Formula & Symmetry & Method & Enthalpy of formation [eV per atom] \\
\hline
FeO2 & I-42d & r²SCAN & -1.17 \\